Task: estimate the DFT-PBEsol result for hexagonal Sr2Cu2SiGe (space group P-6m2).
Answer: formation energy from the elements -0.38 eV atom⁻¹

Task: estimate the hybrid DFT (HSE06) result for orthorhombic Zn2CdHgS3Se (space group Amm2) (+1.5% biaxial strain in the (100) plane).
Answer: wavenumber of the lowest-lying optical phonon at the Brillouin zone centre (negative if imaginary) 32.99 1/cm

Task: estimate the DFT-PBEsol result for Ca2Ga4SO7 (space group R3m).
Answer: me* 0.28 m_e

Q: What does HISS give for tetragonal BaMg3La2 (space group P4/mmm) (-4.5% uniaxial strain along [110])?
A: The mean atomic volume is 34.3 Å³ per atom.